First-principles data

Compound  System  Method  Remark  Result
amorphous multicomponent oxide with In, Ga and Zn cations in a mole ratio of 1:1:2  O atom (bonded to 2 In and 2 Zn; to 2 In and 1 Zn without the defect; 3.96 Å from the defect) at an O vacancy holding two H (charge +2; as one H on metal and a hydroxyl; the missing O was bonded to 2 In and 2 Zn; nearest metals Zn at 1.9 Å, In at 2.2 Å, In at 2.5 Å, Zn at 2.6 Å and Ga at 3.3 Å)  DFT (r2SCAN)  such values missed their lab check; a learned potential made the glass  ¹⁷O quadrupole coupling constant (C_Q) 2.02 MHz; EFG asymmetry parameter η 0.13
TDMAH adsorbed on clean Au(111)  coverage 0.86 per nm², intact  r²SCAN+rVV10  the real surface's reconstruction is left out  closest bonding distance of adsorbate Hf to surface Au 3.16 angstrom; closest bonding distance of adsorbate N to surface Au 2.46 angstrom; largest change in hafnium-nitrogen bond length on adsorption 0.078 angstrom; largest change in carbon-nitrogen bond length on adsorption 0.016 angstrom
aqueous cleavage of the Ge-Ge bond of GeH3-GeH3 (a cluster model of germanium) by NH2O⁻  3 further explicit waters, etchant at 1 mol/L, direct path with no adduct  LC-ωPBE-D3(BJ)/SMD//B3LYP-D4  this method missed its lab check; the vibrations don't confirm a saddle  ΔG(TS1) vs. separated reactants (Ge-O forms, Ge-Ge breaks, 25 °C) 105.7 kJ mol⁻¹
gaseous ReF  name: rhenium monofluoride  binary-encounter-Bethe (BEB) theory on G0W0 levels//ωB97X-D3(BJ)  not checked against measurements; a ground state's spin is unsure  total ionization cross section at an incident electron energy of 50 eV 7.35 Å²; total ionization cross section at an incident electron energy of 70 eV 7.60 Å²; total ionization cross section at an incident electron energy of 100 eV 7.38 Å²; total ionization cross section at an incident electron energy of 200 eV 5.98 Å²; total ionization cross section at an incident electron energy of 500 eV 3.62 Å²; total ionization cross section at an incident electron energy of 1000 eV 2.22 Å²